Calculated properties

BiAu in P63/mmc, No. 194, (10-10)-oriented surface, 11.9 Å slab; r2SCAN; surface formation energy: 0.43 J m⁻²
ZnIrLa in Pnma, No. 62, (100)-oriented surface, 10.6 Å slab; r2SCAN+SOC (remark: doubtful: it includes the strain energy of another functional's geometry); surface formation energy: 1.54 J m⁻²
GaIrV in P-62m, No. 189, (10-10)-oriented surface, 6.2 Å slab; r2SCAN (remark: doubtful: the cells may be in different spin or electronic states, so their differences needn't come from the stated change); surface formation energy: 2.27 J m⁻²
CsF2 in I4/mmm, (001) surface, 17.8 Å film; PBEsol; surface formation energy: 0.13 J m⁻²